DFT results

## amorphous InGaZnO4, Zn atom (bonded to 4 O; 3.90 Å from the defect) (the higher in shift of 2 such) at an O vacancy holding one H (charge -1; as H on metal; the missing O was bonded to 2 In, 1 Ga and 1 Zn; nearest metals In at 1.8 Å, Zn at 1.9 Å, Ga at 2.3 Å, In at 2.6 Å and Zn at 3.0 Å)
DFT-r2SCAN results
remark: not checked against measurements; a learned potential made the glass; it may ionize in a larger cell; metals trap two of the electrons, and in HSE06 such forms are almost never as stable as charge +1; without the cell's charged background, about 0.2 eV higher per unit of positive charge; with the core hole its sign may differ
initial-state Zn 1s core-level binding energy shift relative to the Zn average in the defect-free film: -0.16 eV
ΔE_B(Zn 1s, initial state) with respect to the same site in the defect-free cell: -0.28 eV

## non-crystalline Ga-Zn oxide of metal composition Ga:Zn = 1:2, Zn atom (neighbours O at 1.86, 1.93, 2.15 and 2.16 Å; nearest metal Zn at 2.81 Å; 3.08 Å from the defect) at interstitial H (charge +1; as a hydroxyl; nearest metals Zn at 2.4 Å, Ga at 2.4 Å, Zn at 2.5 Å, Zn at 2.7 Å and Ga at 2.9 Å)
DFT-r2SCAN results
remark: not checked against measurements; a learned potential made the glass; without the cell's charged background, about 0.2 eV higher per unit of positive charge; with the core hole its sign may differ
initial-state Zn 1s core-level binding energy shift relative to the Zn average in the defect-free film: 0.34 eV
ΔE_B(Zn 1s, initial state) with respect to the same site in the defect-free cell: 0.44 eV

## amorphous Ga-Zn oxide (Ga:Zn = 5:1), Zn atom (bonded to 4 O; to 5 O without the defect; 2.27 Å from the defect) at an O vacancy (charge 0; the missing O was bonded to 2 Ga and 1 Zn; nearest metals Ga at 1.4 Å, Ga at 1.6 Å, Zn at 2.3 Å, Ga at 2.8 Å and Ga at 3.2 Å)
DFT-r2SCAN results
remark: not checked against measurements; a learned potential made the glass; with the core hole its sign may differ
initial-state Zn 1s core-level binding energy shift relative to the Zn average in the defect-free film: 0.45 eV
ΔE_B(Zn 1s, initial state) with respect to the same site in the defect-free cell: 0.52 eV

## non-crystalline Ga-Zn oxide of metal composition Ga:Zn = 1:5, Zn atom (bonded to 4 O; 3.88 Å from the defect) at interstitial H (charge +1; as a hydroxyl; nearest metals Ga at 2.5 Å, Zn at 2.6 Å, Zn at 2.9 Å, Zn at 2.9 Å and Zn at 3.0 Å)
DFT-r2SCAN results
remark: not checked against measurements; a learned potential made the glass; without the cell's charged background, about 0.2 eV higher per unit of positive charge; with the core hole its sign may differ
initial-state Zn 1s core-level binding energy shift relative to the Zn average in the defect-free film: 0.14 eV
ΔE_B(Zn 1s, initial state) with respect to the same site in the defect-free cell: 0.01 eV

## amorphous In-Ga-Zn oxide (In:Ga:Zn = 1:3:6), Zn atom (bonded to 4 O; 3.79 Å from the defect) at an O vacancy holding one H (charge +1; as H on metal; the missing O was bonded to 1 In, 1 Ga and 2 Zn; nearest metals Zn at 1.9 Å, Zn at 2.0 Å, Ga at 2.4 Å, In at 2.4 Å and Zn at 2.9 Å)
DFT-r2SCAN results
remark: not checked against measurements; a learned potential made the glass; without the cell's charged background, about 0.2 eV higher per unit of positive charge; with the core hole its sign may differ
initial-state Zn 1s core-level binding energy shift relative to the Zn average in the defect-free film: 0.64 eV
ΔE_B(Zn 1s, initial state) with respect to the same site in the defect-free cell: 0.39 eV

## non-crystalline Ga-Zn oxide of metal composition Ga:Zn = 1:1, Zn atom (bonded to 4 O; 3.85 Å from the defect) at an O vacancy (charge +2; the missing O was bonded to 2 Ga and 1 Zn; nearest metals Zn at 1.5 Å, Ga at 2.1 Å, Ga at 2.9 Å, Zn at 3.1 Å and Ga at 3.3 Å)
DFT-r2SCAN results
remark: not checked against measurements; a learned potential made the glass; includes a lasting rearrangement of the glass; without the cell's charged background, about 0.2 eV higher per unit of positive charge; with the core hole its sign may differ
initial-state Zn 1s core-level binding energy shift relative to the Zn average in the defect-free film: 1.11 eV
ΔE_B(Zn 1s, initial state) with respect to the same site in the defect-free cell: 0.06 eV

## amorphous In-Zn oxide (In:Zn = 1:5), Zn atom (bonded to 4 O; 3.83 Å from the defect) at interstitial H (charge +1; as a hydroxyl; nearest metals Zn at 2.3 Å, Zn at 2.4 Å, Zn at 2.5 Å, Zn at 2.6 Å and Zn at 3.1 Å)
DFT-r2SCAN results
remark: not checked against measurements; a learned potential made the glass; without the cell's charged background, about 0.2 eV higher per unit of positive charge; with the core hole its sign may differ
initial-state Zn 1s core-level binding energy shift relative to the Zn average in the defect-free film: 0.26 eV
ΔE_B(Zn 1s, initial state) with respect to the same site in the defect-free cell: -0.01 eV

## amorphous In-Zn oxide (In:Zn = 1:3), Zn atom (neighbours O at 1.89, 1.95, 1.97 and 2.00 Å; nearest metal Zn at 2.77 Å), defect-free, quenched sample 5
DFT-r2SCAN results
remark: not checked against measurements; a learned potential made the glass
initial-state Zn 1s core-level binding energy shift relative to the Zn average in the defect-free film: 0.01 eV

## a-In–Ga–Zn–O with cation ratio In:Ga:Zn = 2:1:2, Zn atom (bonded to 4 O; to 5 O without the defect; 3.65 Å from the defect) at an O vacancy (charge +2; the missing O was bonded to 1 In, 1 Ga and 1 Zn; nearest metals Zn at 2.7 Å, Zn at 2.7 Å, Ga at 2.8 Å, In at 3.1 Å and Ga at 3.6 Å)
DFT-r2SCAN results
remark: not checked against measurements; a learned potential made the glass; includes a lasting rearrangement of the glass; without the cell's charged background, about 0.2 eV higher per unit of positive charge; with the core hole its sign may differ
initial-state Zn 1s core-level binding energy shift relative to the Zn average in the defect-free film: -0.45 eV
ΔE_B(Zn 1s, initial state) with respect to the same site in the defect-free cell: -0.32 eV

## non-crystalline In-Zn oxide of metal composition In:Zn = 2:1, Zn atom (bonded to 4 O; 3.49 Å from the defect) at interstitial H (charge -1; as a hydroxyl; nearest metals Zn at 2.5 Å, Zn at 2.7 Å, In at 2.7 Å, In at 3.0 Å and In at 3.0 Å)
DFT-r2SCAN results
remark: not checked against measurements; a learned potential made the glass; the structure isn't a minimum in HSE06; it may ionize in a larger cell; metals trap two of the electrons, and in HSE06 such forms are almost never as stable as charge +1; includes a lasting rearrangement of the glass; without the cell's charged background, about 0.2 eV higher per unit of positive charge; with the core hole its sign may differ
initial-state Zn 1s core-level binding energy shift relative to the Zn average in the defect-free film: 0.38 eV
ΔE_B(Zn 1s, initial state) with respect to the same site in the defect-free cell: 0.41 eV

## non-crystalline In-Zn oxide of metal composition In:Zn = 1:1, Zn atom (bonded to 4 O; 3.54 Å from the defect) (the higher in shift of 2 such) at an O vacancy (charge +2; the missing O was bonded to 1 In and 2 Zn; nearest metals Zn at 2.0 Å, In at 2.1 Å, Zn at 2.4 Å, Zn at 3.4 Å and Zn at 3.4 Å)
DFT-r2SCAN results
remark: not checked against measurements; a learned potential made the glass; includes a lasting rearrangement of the glass; without the cell's charged background, about 0.2 eV higher per unit of positive charge; with the core hole its sign may differ
initial-state Zn 1s core-level binding energy shift relative to the Zn average in the defect-free film: -0.01 eV
ΔE_B(Zn 1s, initial state) with respect to the same site in the defect-free cell: -0.04 eV

## a-In–Ga–Zn–O with cation ratio In:Ga:Zn = 1:1:4, Zn atom (bonded to 5 O; 3.45 Å from the defect) at interstitial H (charge -1; as H on metal; nearest metals Zn at 1.7 Å, In at 2.0 Å, Zn at 2.8 Å, In at 3.3 Å and Zn at 3.4 Å)
DFT-r2SCAN results
remark: not checked against measurements; a learned potential made the glass; usually not the lowest form at this charge; without the cell's charged background, about 0.2 eV higher per unit of positive charge; with the core hole its sign may differ
initial-state Zn 1s core-level binding energy shift relative to the Zn average in the defect-free film: 0.16 eV
ΔE_B(Zn 1s, initial state) with respect to the same site in the defect-free cell: 0.00 eV